Computed values

A (10-11) slab of CaAgP (space group P6_3/mmc, no. 194) was studied in DFT-r2SCAN (remark: on (10−11), N next to Ca, H to P), where its r2SCAN dissociative adsorption energy of NH3 (adjacent fragments) equals -0.80 eV.
A (113) slab of SrYZr8C3N7 (space group P2/m, no. 10) was studied in DFT-r2SCAN (remark: on (113), N next to Sr and Y, H to N), where its r2SCAN dissociative adsorption energy of NH3 (adjacent fragments) equals -1.48 eV.
Within DFT-r2SCAN, a (100) slab of FeSi-type MnSi (remark: on (100), N next to Mn, H to Si) is found to have a r2SCAN dissociative adsorption energy of NH3 (adjacent fragments) of -0.10 eV.
Within DFT-r2SCAN, a (30-1) slab of Sc2Nb2N5H (space group C2, no. 5) (remark: on (30−1), N next to Sc, H to N) is found to have a r2SCAN dissociative adsorption energy of NH3 (adjacent fragments) of -1.03 eV.
The (221) surface of Nd3TaN4 (space group C2/c) was studied in DFT-r2SCAN (remark: on (221), N next to Nd, H to N), where its r2SCAN dissociative adsorption energy of NH3 (adjacent fragments) equals -1.41 eV.
Within DFT-r2SCAN, a (100) slab of Zr2CO (space group Fd-3m, no. 227) (remark: on (100), N next to Zr, H to C) is found to have a r2SCAN dissociative adsorption energy of NH3 (adjacent fragments) of -0.92 eV.
A (112) slab of ThAu2InAl (space group P4/nmm, no. 129) was studied in DFT-r2SCAN (remark: on (112), N next to Th, H to Al, Au and Th), where its r2SCAN dissociative adsorption energy of NH3 (adjacent fragments) equals -1.13 eV.
A (001) slab of Ba4Zn2O (space group P4/mmm, no. 123) was studied in DFT-r2SCAN (remark: on the BaO side of (001), N next to Ba, H to O), where its r2SCAN dissociative adsorption energy of NH3 (adjacent fragments) equals -0.66 eV.
Within DFT-r2SCAN, a (100) slab of Sc2CO (space group I4_1/amd, no. 141) (remark: on (100), N next to Sc, H to C) is found to have a r2SCAN dissociative adsorption energy of NH3 (adjacent fragments) of -1.17 eV.
Within DFT-r2SCAN, a (010) slab of Na2Ca9Sn3O4 (space group Cmmm, no. 65) (remark: on (010), N next to Ca, H to O) is found to have a r2SCAN dissociative adsorption energy of NH3 (adjacent fragments) of -1.06 eV.
Within DFT-r2SCAN, a (010) slab of K2Ba9Sn3O4 (space group Cmmm, no. 65) (remark: on (010), N next to Ba and K, H to O) is found to have a r2SCAN dissociative adsorption energy of NH3 (adjacent fragments) of -0.78 eV.
The (10-14) surface of UZrC2 (space group R-3m) was studied in DFT-r2SCAN (remark: on (10−14), N next to U, H to C), where its r2SCAN dissociative adsorption energy of NH3 (adjacent fragments) equals -1.26 eV.
The (01-14) surface of Hf5TiC6 (space group P-3m1) was studied in DFT-r2SCAN (remark: on (01−14), N next to Hf, H to C), where its r2SCAN dissociative adsorption energy of NH3 (adjacent fragments) equals -0.58 eV.
Within DFT-r2SCAN, a (100) slab of ScSn3 (space group Cmcm, no. 63) (remark: on the ScSn2 side of (100), N next to Sc, H to Sc and Sn) is found to have a r2SCAN dissociative adsorption energy of NH3 (adjacent fragments) of -2.14 eV.
A (311) slab of CaEu2As4 (space group Fdd2, no. 43) was studied in DFT-r2SCAN (remark: on the As side of (311), N next to Ca and Eu, H to As), where its r2SCAN dissociative adsorption energy of NH3 (adjacent fragments) equals -0.37 eV.
A (100) slab of La3ThN4 (space group Pm-3m, no. 221) was studied in DFT-r2SCAN (remark: on the LaThN2 side of (100), N next to La and Th, H to N), where its r2SCAN dissociative adsorption energy of NH3 (adjacent fragments) equals -1.10 eV.
Within DFT-r2SCAN, a (100) slab of Al2CO (space group Pna2_1, no. 33) (remark: on (100), N next to Al, H to C) is found to have a r2SCAN dissociative adsorption energy of NH3 (adjacent fragments) of -3.87 eV.
A (100) slab of Ca3ZnO (space group Pm-3m, no. 221) was studied in DFT-r2SCAN (remark: on the Ca2O side of (100), N next to Ca, H to O), where its r2SCAN dissociative adsorption energy of NH3 (adjacent fragments) equals -0.38 eV.
A (001) slab of La22YThOTe46 (space group P1, no. 1) was studied in DFT-r2SCAN (remark: on the OTe11 side of (001), N next to Th, H to O), where its r2SCAN dissociative adsorption energy of NH3 (adjacent fragments) equals -0.95 eV.
A (10-11) slab of LiCa2Si3 (space group P6/mmm, no. 191) was studied in DFT-r2SCAN (remark: on (10−11), N next to Ca, H to Ca and Si), where its r2SCAN dissociative adsorption energy of NH3 (adjacent fragments) equals -1.90 eV.
Within DFT-r2SCAN, the (001) surface of ThAs2 (space group P4/nmm) (remark: on (001), N next to Th, H to As) is found to have a r2SCAN dissociative adsorption energy of NH3 (adjacent fragments) of 0.29 eV.
Within DFT-r2SCAN, a (001) slab of CaMnSi (space group P4/nmm, no. 129) (remark: on (001), N next to Ca, H to Si) is found to have a r2SCAN dissociative adsorption energy of NH3 (adjacent fragments) of -0.80 eV.
Within DFT-r2SCAN, a (0001) slab of BaSr2As2 (space group P-3m1, no. 164) (remark: on (0001), N next to Sr, H to As) is found to have a r2SCAN dissociative adsorption energy of NH3 (adjacent fragments) of -0.09 eV.
Within DFT-r2SCAN, the (010) surface of Ba2CaAs4 (space group Fdd2) (remark: on (010), N next to Ba and Ca, H to As) is found to have a r2SCAN dissociative adsorption energy of NH3 (adjacent fragments) of -0.47 eV.
Within DFT-r2SCAN, the (001) surface of Sr2C2O (space group Pnma) (remark: on (001), N next to Sr, H to C) is found to have a r2SCAN dissociative adsorption energy of NH3 (adjacent fragments) of -0.15 eV.
Within DFT-r2SCAN, the (113) surface of CaYHf8C3N7 (space group P2/m) (remark: on (113), N next to Ca and Y, H to N) is found to have a r2SCAN dissociative adsorption energy of NH3 (adjacent fragments) of -1.07 eV.
A (001) slab of ScZr3C4 (space group I4/mmm, no. 139) was studied in DFT-r2SCAN (remark: on the ScZrC2 side of (001), N next to Zr, H to C), where its r2SCAN dissociative adsorption energy of NH3 (adjacent fragments) equals -0.58 eV.
A (01-18) slab of ScTa3C4 (space group R-3m, no. 166) was studied in DFT-r2SCAN (remark: on (01−18), N next to Sc, H to C), where its r2SCAN dissociative adsorption energy of NH3 (adjacent fragments) equals -0.18 eV.
A (010) slab of LuTiO3 (space group Cc, no. 9) was studied in DFT-r2SCAN (remark: on (010), N next to Ti, H to O), where its r2SCAN dissociative adsorption energy of NH3 (adjacent fragments) equals -0.91 eV.
The (001) surface of Ba5Hg3O (space group P4/nmm) was studied in DFT-r2SCAN (remark: on the BaO side of (001), N next to Ba, H to O), where its r2SCAN dissociative adsorption energy of NH3 (adjacent fragments) equals -0.57 eV.
Within DFT-r2SCAN, a (110) slab of Li4SrO (space group P4/nmm, no. 129) (remark: on (110), N next to Sr, H to O) is found to have a r2SCAN dissociative adsorption energy of NH3 (adjacent fragments) of -0.11 eV.
Within DFT-r2SCAN, a (103) slab of Hf2ZrC3 (space group Immm, no. 71) (remark: on (103), N next to Hf, H to C) is found to have a r2SCAN dissociative adsorption energy of NH3 (adjacent fragments) of -0.51 eV.